PBEsol on HSE06 geometries gives Pd on Al's site in wurtzite AlN (space group P63mc) (charge -2, spin 1/2, about Cs symmetry, nucleus: Al with 4 N at 1.82 to 1.92 Å, 3.09 Å from the atom with the most spin) an e²qQ/h of ²⁷Al of -6.51 MHz and an atomic spin population (Voronoi partitioning) of 0.005 electrons.